crystal & space group & case & method & remark & ¹⁷⁷Hf A-tensor eigenvalue of smallest magnitude [MHz] & ¹⁷⁷Hf HFC principal value A$_{ii}$ (second largest in magnitude) [MHz] & hafnium-177 hyperfine interaction tensor eigenvalue farthest from zero [MHz] \\
\hline
monoclinic HfO$_2$ & P2$_1$/c & Nb–Lu defect pair (Nb$_{Hf}$–Lu$_{Hf}$), charge +1, spin 1/2, about C1 symmetry, nucleus: Hf with 7 O at 2.06 to 2.18 Å, 2.16 Å from the atom with the most spin & hybrid DFT (HSE06) & the isotropic part lacks core polarization & -15.5 & -16.6 & -18.2 \\